Calculated properties

Formula	Symmetry	System	Functional	Remark	Result
an interstitial O2 molecule in amorphous In-Ga-Zn oxide (In:Ga:Zn = 2:1:2)	-	at a site beside a void where it rests at charge 0 as a triplet O2 molecule, with O bonded to In at 2.57 Å, and O bonded to no metal	r2SCAN	a learned potential made the glass; not checked against measurements, and a related check on crystals missed; one site in one model	effective correlation energy U 0.51 eV
gaseous SiMe2(OH)2	-	name: dihydroxydimethylsilane	B2GP-PLYP-D3(BJ)//ωB97X-D3(BJ)	not checked against measurements	vertical ionization energy 10.59 eV; adiabatic ionization energy 9.52 eV
tetragonal P42/nmc phase of HfO<sub>2</sub> with Al (6.25% of cation sites) and Y (6.25% of cation sites), charge-balanced by vacancies on 3.12% of the O sublattice	-	stress-free, one quasi-random Hf28Al2Y2O62 cell	LDA	not checked against measurements; the tetragonal cell is distorted, and is tetragonal only on average	shortest edge of the pseudocubic cell 5.031 Å; middle edge of the pseudocubic cell 5.036 Å; longest edge of the pseudocubic cell 5.081 Å
Ir(C2H4)2Cp adsorbed on Ir(211)	-	-	rev-vdW-DF2	this method missed its lab check; some starts fell apart, so it may be short-lived	formation energy (against Ir(C2H4)2Cp(g)) -3.67 eV; formation energy (against Ir(s), CH4(g) and H2(g)) 7.12 eV
single Ru adatom on the Rh(111) surface	-	unreacted with the surface	RPBE	the same calculation in r2SCAN+rVV10 missed its lab check	binding energy against the free atom (positive if bound) 3.98 eV
wurtzite AlN alloyed with Ca and Ge at 16.7% and 16.7% of the cation sites, respectively	-	stress-free, one quasi-random Al32Ca8Ge8N48 cell, single domain	LDA	the same calculation in r2SCAN+rVV10 missed its lab check	piezoelectric constant d33 7.0 pm/V; piezoelectric constant d31 -3.1 pm/V; piezoelectric constant d15 -4.8 pm/V; piezoelectric constant d33,f of a clamped film (along c) 4.65 pm/V
cyclo[CCCHCHCH]_ad → CCHCHCHC_ad on the (10-11) surface of Ru	-	-	harmonic transition-state theory on rev-vdW-DF2	this method missed its lab check on barriers; no saddle, as the path falls straight to the products	log10 of the forward rate constant in s⁻¹ (200 °C) 6.5; log10 of the forward rate constant in s⁻¹ (300 °C) 7.9; log10 of the forward rate constant in s⁻¹ (400 °C) 8.8; log10 of the backward rate constant in s⁻¹ (300 °C) -1.0
silicon nitride	No. 176	β-Si3N4-type structure, in uniaxial strain normal to (10-10), lateral lattice held	RPBE	-	true tensile stress (at 1.2% tensile strain) 4.69 GPa; true tensile stress (at 3% tensile strain) 11.5 GPa; true tensile stress (at 6% tensile strain) 22.1 GPa; true tensile stress (at 9% tensile strain) 31.6 GPa; true tensile stress (at 12% tensile strain) 39.7 GPa; true tensile stress (at 15% tensile strain) 45.9 GPa
gas-phase dissociative electron attachment e⁻ + LaMe2 → LaMe + CH3⁻	-	-	PBE0-D3(BJ)//ωB97X-D3(BJ)	not checked against measurements	thermochemical threshold energy at 0 K 2.62 eV
[Ru(C<sub>3</sub>H<sub>5</sub>O<sub>3</sub>)(H<sub>2</sub>O)<sub>4</sub>]2+ (solvent: water)	-	octahedral, doublet, ligand bound by 1 alcohol OH and 1 carboxyl O, protonated at coordinated alcohol O; ligand, in any protonation state: L-lactate	B3LYP-D4/C-PCM with no outer waters	-	highest harmonic wavenumber 3787 cm-1
Ti2N	P42/mnm	C trapped at a vacancy of N, C next to 6 Ti, including the vacancy's formation, C taken from CH4 with release of H2, removed N referred to the pure element	RPBE on rescaled r²SCAN geometries	not checked against measurements	solution energy (without zero-point energy) 2.83 eV; solution energy (with zero-point energy from r2SCAN) 2.29 eV
chromium–indium neutral-atom pair in isolation	-	lowest electronic state found, relative to the separate atoms	scalar-relativistic ωB97M-V	not checked against measurements	interaction energy (0.25 Å apart) 11886.4 eV; interaction energy (0.3 Å apart) 7636.9 eV; interaction energy (0.35 Å apart) 5140.4 eV; interaction energy (0.4 Å apart) 3591.3 eV; interaction energy (0.45 Å apart) 2593.5 eV; interaction energy (0.5 Å apart) 1922.1 eV
copper	No. 225	interstitial-substitutional H-P pair (P on the Cu site), 108-site supercell, 4.01 Å apart, sharing 1 host neighbour, H beside 6 Cu	RPBE on rescaled r²SCAN geometries	not checked against measurements	binding energy (positive if they attract) -0.007 eV
aluminum–potassium neutral-atom pair in isolation	-	lowest electronic state found	scalar-relativistic r²SCAN	-	energy of the next electron configuration found above the lowest (0.125 Å apart) 0.02 eV; energy of the next electron configuration found above the lowest (0.15 Å apart) 0.11 eV; energy of the next electron configuration found above the lowest (0.45 Å apart) 0.08 eV; energy of the next electron configuration found above the lowest (0.5 Å apart) 0.71 eV; energy of the next electron configuration found above the lowest (0.6 Å apart) 0.87 eV; energy of the next electron configuration found above the lowest (0.7 Å apart) 0.74 eV
tetragonal P42/nmc ZrO<sub>2</sub> with Gd substituting 6.25% of the cation sites and charge-compensating vacancies on 1.56% of the O sites	-	clamped to the polar phase's (001) plane at +2% biaxial strain, in its own lowest orientation, one quasi-random Zr30Gd2O63 cell	r²SCAN+rVV10	the tetragonal cell is distorted, and is tetragonal only on average	mean Born effective charge of Gd 4.03 e; mean Born effective charge of Zr 5.31 e; mean Born effective charge of O -2.66 e
bare Mo(110) surface	-	reaction Mo(C6H6)2 → C12H11Mo* + H* (by C-H scission) at a full inhibitor layer of acetic acid (bound by AcOH → C2H3O* + O* + ½ H2; 3.9 per nm²), less one molecule per cell,, 1.54 nm² cell	rev-vdW-DF2//r²SCAN+rVV10	not checked against measurements; a spectator ligand has slipped on or left its metal; an unconfirmed saddle; the inhibitors move aside, over an unknown barrier	activation barrier (from the adsorbed state) 0.13 eV
the gas-phase dissociation InBr3(SMe2) → InBr2(SMe2) + Br	-	-	B2GP-PLYP-D3(BJ)//ωB97X-D3(BJ)	not checked against measurements	bond dissociation energy at 0 K 3.43 eV
splitting of the SiH-Si surface dimer at its Si-Si bond by OH⁻ dissolved in water, on a nine-atom Si(100) cage with added H termination that models silicon	-	3 further explicit waters, etchant at 1 mol/L, associative path	LC-ωPBE-D3(BJ)/SMD//B3LYP-D4	this method missed its lab check	Gibbs energy of the product complex relative to the separated reactants (25 °C) -53.1 kJ/mol
the reaction Ti(CH3CH(CH2)CH3)(CH3)Cl2* + H* → Ti(CH3)Cl2* + CH3CH(CH3)CH3* on Al-terminated γ-TiAl(110)	-	-	harmonic transition-state theory on RPBE//rev-vdW-DF2	a much lower path may exist	log10 of the forward rate constant in s⁻¹ (200 °C, per site at unit coverages) 1.7; log10 of the forward rate constant in s⁻¹ (300 °C, per site at unit coverages) 3.9; log10 of the forward rate constant in s⁻¹ (400 °C, per site at unit coverages) 5.4
CsCl-type RuSi(110) slab with one Ni-for-Si substitution 2.1 Å below its Ru/Si-terminated surface	-	-	RPBE on rescaled rev-vdW-DF2 geometries	the same calculation in rev-vdW-DF2 missed its lab check on pure metals	substitution energy (Ni taken from ferromagnetic solid Ni, Si returned to solid Si) 1.34 eV; segregation energy (from the like site 4.2 Å deep, negative if this site is favored) -0.03 eV
perovskite CaTiO<sub>3</sub> supercell of 8 formula units with 1 Ti replaced by Mg and another 2 by Ta	-	lowest arrangement found, stress-free, space group P1, pseudocubic axes a ≤ b ≤ c	PBEsol	the same calculation in r2SCAN+rVV10 missed its lab check; the cell is polar, so this may be a frozen ferroelectric's response	soft-mode frequency along a 74 cm-1; soft-mode frequency along b 74 cm-1; soft-mode frequency along c 116 cm-1; soft-mode share of the ionic permittivity along a 0.22; soft-mode share of the ionic permittivity along b 0.38; soft-mode share of the ionic permittivity along c 0.12
monoclinic HfO2	P21/c	Li on Hf's site, charge -3	HSE06	rough, as an atom is too loosely held to be harmonic	on-site force constant of Li (softest direction) 1.8 eV/Å²; on-site force constant of Li (intermediate direction) 2.6 eV/Å²; on-site force constant of Li (stiffest direction) 4.3 eV/Å²
bare Cu(111) vs. a-Al<sub>2</sub>O<sub>3</sub> (7.2 OH/nm²)	-	initial uptake of tetraisopropoxohafnium with no inhibitor, precursor at 10 Pa	transition-state theory on optB88-vdW//r²SCAN+rVV10 (no better than guessing on published processes)	r2SCAN+rVV10 missed its lab check on sticking probabilities; first steps on ideal surfaces, not a film's selectivity; one patch of a glass that a learned potential made; the limits are for a further step that takes 1 s or no time; the slab has a lower form; this approach missed its lab check on selectivity; uptake on Al2O3 may be too high; uptake on Cu(111) may be too high	lower limit of log10 of the uptake rate on Cu(111) over that on Al2O3 (250 °C) -1.0; lower limit of log10 of the uptake rate on Cu(111) over that on Al2O3 (350 °C) -2.1; upper limit of log10 of the uptake rate on Cu(111) over that on Al2O3 (250 °C) 0.0; upper limit of log10 of the uptake rate on Cu(111) over that on Al2O3 (350 °C) -0.1
gas-phase reaction WCl(OH)5 → W(OH)5 + Cl	-	-	r²SCAN-D4//PBE0-D3(BJ)	-	bond dissociation enthalpy at 298 K 309.1 kJ/mol
Al–O bond cleavage in AlF<sub>2</sub>(H<sub>2</sub>O)-OAl(OH)<sub>2</sub>(H<sub>2</sub>O) (a cluster model of Al<sub>2</sub>O<sub>3</sub>) by HF<sub>2</sub>⁻ in aqueous solution	-	3 further explicit waters, etchant at 1 mol/L, a path on which the metal first binds the new group	B3LYP-D4/C-PCM	this method missed its lab check; the metal has fewer neighbors than in many solids, so may react far more easily than its film; the metal may hold too few waters; ωB97M-V's barriers on metals are below measured ones; forms with a further bridge, which can be much lower, were left out	Gibbs energy rise at 25 °C (between the two points that set ωB97M-V's barrier) 27.8 kJ/mol
β-phase Ga<sub>2</sub>O<sub>3</sub> (010) facet with a hydroxyl layer of 5.8 terminally bound and 5.8 bridge-bonded OH per nm²	-	C atom (in C9H24HfN3; bonded to 3 H and C; one of 3 alike) of the adsorbed product of the step O-H* + Hf(NEtMe)4 → O-Hf(NEtMe)3* + HNEtMe, coverage 0.73 per nm²	HSE06 ΔSCF on r²SCAN+rVV10 geometries	its lab check passed, but had no case like this; the product may have lower forms	core-level C 1s binding energy (from the vacuum level of the adsorbate-free surface, calibrated to one measured line) 289.34 eV
amorphous In-Ga-Zn oxide (In:Ga:Zn = 5:1:3)	-	In atom (bonded to 5 O; 3.59 Å from the defect) at an O vacancy holding one H (charge -1; as H on metal; the missing O was bonded to 3 In and 1 Zn; nearest metals In at 1.9 Å, Zn at 2.3 Å, In at 2.3 Å, In at 2.5 Å and In at 3.7 Å)	r2SCAN	not checked against measurements; a learned potential made the glass; it may ionize in a larger cell; metals trap two of the electrons, and in HSE06 such forms are almost never as stable as charge +1; without the cell's charged background, about 0.2 eV higher per unit of positive charge; with the core hole its sign may differ	initial-state In 1s binding-energy shift (relative to its element's mean in the defect-free film) -0.34 eV; initial-state In 1s binding-energy shift (relative to the same atom without the defect) -0.02 eV
gas-phase dissociative ionization e⁻ + CuCp(SMe2) → Cu(SMe2) + Cp⁺ + 2 e⁻	-	-	ωB97M-V//ωB97X-D3(BJ)	not checked against measurements	thermochemical threshold energy at 0 K 11.74 eV
interstitial O in a non-crystalline In-Ga-Zn mixed oxide (In:Ga:Zn = 2:3:1 by moles of metal)	-	at a site where it rests at charge 0 as a peroxide ion, with O bonded to In at 2.16 Å, In at 2.26 Å, and O bonded to In at 2.16 Å, In at 2.24 Å	r2SCAN	a learned potential made the glass; not checked against measurements, and a related check on crystals missed; a single hole may be bound too weakly; one site in one model	transition level below conduction band (0/-1) 1.28 eV; transition level below conduction band (-1/-2) 1.14 eV; transition level above valence band (0/-1) 0.34 eV; transition level above valence band (-1/-2) 0.48 eV
OH-terminated amorphous SiO<sub>2</sub> (4.1 OH nm⁻²)	-	reaction O-H* + Ru(EtCp)(NC4H4) → O-Ru(EtCp)* + pyrrole (Ru(EtCp)(NC4H4) = (ethylcyclopentadienyl)(pyrrolyl)ruthenium), 1.45 nm² cell, gas at 10 Pa	transition-state theory on rev-vdW-DF2//r²SCAN+rVV10	this method missed its lab check on sticking probabilities; a lower path may exist; an upper limit; one patch of a glass that a learned potential made; the slab has a lower form	log10 of the net rate per site in s⁻¹, ignoring competing reactions (150 °C) -4.3; log10 of the net rate per site in s⁻¹, ignoring competing reactions (250 °C) -1.5; log10 of the net rate per site in s⁻¹, ignoring competing reactions (350 °C) -0.7; log10 of the net rate per site in s⁻¹, ignoring competing reactions (450 °C) -0.2
gas-phase dissociative ionization e⁻ + Hf(EtCp)(NMe2) → Hf(NMe2)⁺ + EtCp + 2 e⁻	-	-	r²SCAN-D4//ωB97X-D3(BJ)	not checked against measurements	thermochemical threshold energy at 0 K 9.98 eV
reaction W(N(CH3)2)* + O* → W(CH3NCH2)* + OH* on W(110)	-	-	harmonic transition-state theory on r²SCAN+rVV10//rev-vdW-DF2	the same calculation in rev-vdW-DF2 missed its lab check on barriers	log10 of the forward rate constant in s⁻¹ (200 °C, per site at unit coverages) -4.1; log10 of the forward rate constant in s⁻¹ (300 °C, per site at unit coverages) -1.3; log10 of the forward rate constant in s⁻¹ (400 °C, per site at unit coverages) 0.8; log10 of the backward rate constant in s⁻¹ (300 °C, per site at unit coverages) 2.5